Simulation summary

HSE gives an O atom (bonded to 2 Si at 1.64 to 1.65 Å with an angle of 127°; 6.1 Å into the amorphous SiO2 from the interface) in a stack of nitrided Si(110)/SiO2 stack (remark: one small model of the interface) a ground-state IAO charge of O of -0.93 e.

HSE predicts that an O atom (bonded to 3 Hf at 2.01 to 2.16 Å; 4.6 Å into the amorphous HfO2 from the SiO2/HfO2 interface nearest the channel's upper face) in a stack of Al-doped HfO2/SiO2 on Si(001) (remark: one small model of the interface) has a ground-state IAO charge of O of -0.76 e.